{"formula": "AlGa6Sb7", "sg": "P1", "case": "Zn_Ga defect (site 5 of 6), 1 in 12", "xc": "PET-OMAD-S (machine-learned potential)", "substitution energy E_sub [eV]": 0.40}
{"formula": "Sr7In3O2", "sg": "P2/m", "case": "neutral In vacancy (next to 12 Sr), 24-atom cell, from the pure elements", "xc": "GGA-PBEsol", "E_f [eV]": 2.35}